The band of the C-H stretch of CH3 bonded to N (the 5th highest in wavenumber of 6 such; one mode per cell) at the reacting site after the step Hf(NMe2)4 → Hf(NMe2)3* + NMe2* on clean AlN(10-10) (A_cell = 0.9 nm²) was studied in r2SCAN+rVV10 (remark: the product may have lower forms), where its mean length of the bonds involved in the stretch equals 1.106 Å and its Cartesian interatomic force constant along the bond equals 26.3 eV/Å².
The band of the Ge-Si stretch of Si bonded to three C and Ge (one mode per cell) at the reacting site after the step Ge-H* + SiMe3(NMe2) → Ge-SiMe3* + HNMe2 on H-terminated Ge(100)-(2×1) (one H per dimer atom) (A_cell = 1.3 nm²) was studied in rev-vdW-DF2 (remark: the product may have lower forms), where its mean length of the bonds involved in the stretch equals 2.419 Å.
The band of the W-Cl stretch of Cl bonded to W (one mode per cell) at the reacting site after the step WCl4* → WCl3* + Cl* (earlier: WCl5 dissociates at its bond to Cl) on adsorbate-free Ru(0001) (A_cell = 1.0 nm²) was studied in DFT (PBEsol) (remark: the product may have lower forms), where its mean length of the bonds involved in the stretch equals 2.307 Å.
Within rev-vdW-DF2, the band of the Si-O stretch of OH bonded to Si (mixed with the bend of OH bonded to Si; motion of the slab's own bonds; 5 modes per cell) at the reacting site before the step O-SiMe3* + SiCl4 → O-SiCl3* + SiMe3Cl (earlier: SiMe3(NMe2) binds at O-H and loses NMe2 as HNMe2) on α-cristobalite SiO2(101) with 4.9 single silanols per nm² (1.6 nm² cell) is found to have a mean length of the bonds involved in the stretch of 1.644 Å.
The band of the antisymmetric Si-C stretch of CH3 bonded to Si (mixed with the rock of CH3 bonded to Si; skeletal bend at Si bonded to two C, N and O; one mode per cell) at the reacting site before the step O-H* + O-SiMe2(NMe2)* → (O)2SiMe2* + HNMe2 (earlier: SiMe2(NMe2)2 binds at O-H and loses NMe2 as HNMe2) on a-InGaZnO4 (6.9 OH/nm²) (A_cell = 1.2 nm²) was studied in rev-vdW-DF2 (remark: one small patch, and a learned potential made the glass), where its mean length of the bonds involved in the stretch equals 1.867 Å.
The band of the Mo-F stretch of F bonded to Al and Mo (the 3rd highest in wavenumber of 3 such; one mode per cell) at the reacting site after the step MoF6 → MoF5* + F* on adsorbate-free Al(111) (A_cell = 1.1 nm²) was studied in r2SCAN+rVV10 (remark: the product may have lower forms), where its mean length of the bonds involved in the stretch equals 2.178 Å and its Cartesian interatomic force constant along the bond equals 4.1 eV/Å².
Within rev-vdW-DF2, the band of the symmetric Mo-O stretch of O bonded to Mo (one mode per cell) at the reacting site after the step O-H* + MoO2Cl2 → O-MoO2Cl* + HCl on (0001) face of 4H-SiC with each surface silicon capped by a single OH group (A_cell = 1.0 nm²) (remark: an idealized termination; the product may have lower forms) is found to have a mean length of the bonds involved in the stretch of 1.698 Å.
The band of the O-H stretch of OH bonded to Hf (one mode per cell) at the reacting site after the step O-H* + O-Hf(OH)3* → (O)2Hf(OH)2* + H2O (earlier: HfCl4 binds at O-H and loses Cl as HCl, then H2O replaces the grafted group's Cl with OH, releasing HCl (three times)) on hydroxylated α-Al2O3(0001), with 15.3 bridging OH per nm² (1.4 nm² cell) was studied in DFT (PBEsol) (remark: the product may have lower forms), where its mean length of the bonds involved in the stretch equals 0.969 Å.
Within r2SCAN+rVV10, the band of the Si-O stretch of OH bonded to Si (mixed with the bend of OH bonded to Si; motion of the slab's own bonds; the higher in wavenumber of 2 such; 3 modes per cell) on Si0.5Ge0.5(100), with OH on each dimer's Si and H on its Ge, on alternate sides of the row (1.2 nm² cell) (remark: one random arrangement of the alloy) is found to have a mean length of the bonds involved in the stretch of 1.660 Å, a Cartesian interatomic force constant along the bond of 24.3 eV/Å² and a share of the assigned vibration in the band of 45 %.
Within rev-vdW-DF2, the band of the symmetric N-H stretch of NH2 bonded to Si (2 modes per cell) at the reacting site before the step N-H* + HfCl4 → N-HfCl3* + HCl on Si3N4 (amorphous, surface NH2: 4.3 nm⁻², surface NH: 4.3 nm⁻²) (A_cell = 1.2 nm²) (remark: one small patch, and a learned potential made the glass) is found to have a mean length of the bonds involved in the stretch of 1.022 Å.
The band of the symmetric C-H stretch of CH2 bonded to C and Ir (mixed with the antisymmetric C-H stretch of CH3 bonded to C; one mode per cell) at the reacting site after the step ZnEt2 → ZnEt* + Et* on adsorbate-free Ir(111) (A_cell = 1.0 nm²) was studied in r2SCAN+rVV10 (remark: the product may have lower forms), where its mean length of the bonds involved in the stretch equals 1.095 Å.
The band of the O-H stretch of weakly hydrogen-bonded OH bonded to three La (the lower in wavenumber of 2 such; one mode per cell) at the reacting site before the step O-H* + O-HfCl3* → (O)2HfCl2* + HCl (earlier: HfCl4 binds at O-H and loses Cl as HCl) on hydroxylated h-La2O3(0001) (10.0 OH nm⁻²) (A_cell = 1.2 nm²) was studied in r2SCAN+rVV10 (remark: one of several forms of this termination), where its mean length of the bonds involved in the stretch equals 0.969 Å, its Cartesian interatomic force constant along the bond equals 46.7 eV/Å² and its HB length (H...Cl) equals 2.49 Å.